RhNi2Zn3 [P4/mmm, no. 123] was studied in MACE-MPA-0 (machine-learned potential), where its E_f equals -0.30 eV atom⁻¹.

Within MS0, CdBi2SiN4 [I-42m] (at 10 GPa) is found to have an electronic density of states near the Fermi level (within about 0.2 eV) of 0.087 states/eV per atom.

Cu2MnSiSe4 [I-42m, no. 121] was studied in M06-SX, where its calculated band gap equals 2.09 eV.

V4Ir [C2/m, no. 12] was studied in AM05 (remark: doubtful: it includes the strain energy of another functional's geometry), where its E_f equals -0.31 eV atom⁻¹.